Computed values

formula  symmetry  functional  m_e* [m0]
Sc2AgCuCl8  P-4  DFT (PBEsol)  0.94